Calculated properties

r2SCAN+rVV10 predicts that C2/m Ga2O3(100) on F-43m ZnTe(100) has a work of separation W_sep of 0.596 J/m2, a minimum atom–atom distance between film and substrate of 2.03 Å and a dipole-induced potential shift at the interface of -0.528 eV.

r2SCAN+rVV10 gives TiSe (10-10) [P63/mmc] on an AlTi4N3 (0001) [P63/mmc] substrate a work of separation W_sep of 2.90 J/m2, a minimum atom–atom distance between film and substrate of 2.43 Å and a ΔΦ (TiSe relative to AlTi4N3) of -0.893 eV.

r2SCAN+rVV10 predicts that MgB2 (10-10) [P6/mmm] on an InN (0001)A [P63mc] substrate (remark: this method failed a lab check: work of separation) has a work of separation W_sep of 2.82 J/m2.

r2SCAN+rVV10 gives Fm-3m HoAs(100) on Cmmm Ta5B6(111) a work of separation W_sep of 2.21 J/m2, a minimum atom–atom distance between film and substrate of 2.46 Å and a ΔΦ (HoAs relative to Ta5B6) of -0.396 eV.